compound; space group; case; theory; remark; result; measured
trigonal FePtNi; P3m1; -; EAM (force field); -; "elastic tensor component C44 44.56 GPa; Poisson's ratio from the Hill-averaged bulk and shear moduli 0.372; longitudinal sound velocity v_l (polycrystalline) 4.067 km s⁻¹; transverse acoustic velocity v_T in polycrystalline form 1.836 km s⁻¹; Debye characteristic temperature from elastic data 268.2 K"; -
rhombohedral LaFeO3; R-3c; -4.5% (0001) biaxial strain; DFT (PBE); -; out-of-plane strain ε_⊥ for the (0001) orientation 1.302 %; -
GeBiSbTe4; -; sheet, +4% uniaxial strain in its plane, at right angles to a shortest lattice vector, other dimensions held; DFT (LDA); -; electron affinity (EA) 4.72 eV; -
trigonal Ba3HfSn2O9; P-3m1; -; DFT (PBE); -; CBM effective mass 0.30 mₑ; -
YS; Fm-3m; on the lattice of YSe; AM05; -; computed E_gap 0.00 eV; unstrained YS (Fm-3m): band gap 0 eV (a metal, no gap)
WTi2VS8; Cmm2; +2.4% biaxial strain in the (001) plane; DFT (PBEsol); -; atomic volume 18.7 Å³/atom; -
trigonal In6Sb5N; P31m; -; MACE-MPA-0 (machine-learned potential); -; atomic volume 31.4 Å³/atom; -
trigonal Re2S3Se; P3m1; -; rVV10; -; ΔH_f -0.27 eV/atom; -
orthorhombic ZrHf3O8; Cmmm; +5.4% shear deformation between [001] and [100]; DFT (PBE); -; "strain energy per atom 11.85 meV atom⁻¹; shear stress τ 5.478 GPa"; -
w-BN; -; -1.2% (0001) biaxial strain; DFT (PBE); -; out-of-plane strain ε_⊥ for the (0001) orientation 0.140 %; -
trigonal Lu2ScCd9; P-3m1; at the lattice parameters of Lu2ScIn9; DFT (PBE); -; "⟨d_NN⟩ 3.216 Å; average nearest-neighbor distance at the 12-coordinate Cd site 3.247 Å"; -
Si2N2O; Cmc21; -2.4% uniaxial strain along [100]; GLLB-SC; doubtful; harmonic mean of the directional hole effective masses 4.170 mₑ; -
orthorhombic Al4PSb3; Pmm2; -1% (001) biaxial strain; PBE+D3; -; atomic volume 26.9 Å³/atom; -
Cu12AlZnBi2; P-6m2; -2.4% uniaxial strain along [11-20]; DFT (PBEsol); -; "near-Fermi-level density of states (DOS, window half-width ≈ 0.4 eV) 0.315 states/eV per atom; strain energy per atom 1.723 meV atom⁻¹; tension-positive uniaxial stress -1.843 GPa"; -
orthorhombic BaSrRu2O6; Amm2; -; PW91; doubtful; "total density of states (TDOS) at E_F 0.634 states/eV per atom; spin polarisation near the Fermi level -6.98 %; largest local magnetic moment (spin contribution) 0.139 μ_B"; -
monoclinic Pb5Ge3O8; Cm; at 1 GPa; GLLB-SC; doubtful; harmonic mean of the directional hole effective masses 2.379 mₑ; -
trigonal ScCu2InO4; P-3m1; +2% (0001) biaxial strain; MACE-MPA-0 (machine-learned potential); -; atomic volume 14.1 Å³/atom; -
orthorhombic HfSnO4; Cmmm; uniaxial [100] strain of +2%; GW (G0W0@PBE); -; computed E_gap 3.53 eV; -
HfWO5; Pmn21; -; HSE06@PBE; -; computed E_gap 2.58 eV; -
WMoO4; P-421m; -; DFT (r2SCAN); -; ΔH_f -2.09 eV/atom; -
monoclinic Zn10SSe8Te; Cm; (001) biaxial strain, ε_∥ = -3%, ε_⊥ = 0; DFT (PBEsol); -; CBM effective mass 0.11 mₑ; -
monoclinic NbCl2Br2; Cm; at 3 GPa; PBE0@PBE; -; computed minimum direct band gap 2.449 eV; -
orthorhombic WZrTi2Si8; Amm2; -; DFT (LDA); -; near-Fermi-level density of states (DOS, window half-width ≈ 0.4 eV) 0.410 states/eV per atom; -
monoclinic GaInP2; C2/m; -; DFT (PBEsol); -; "near-Fermi-level density of states (DOS, window half-width ≈ 0.2 eV) 0.568 states/eV per atom; Fermi velocity averaged over the Fermi surface 6.647 10⁵ m/s"; -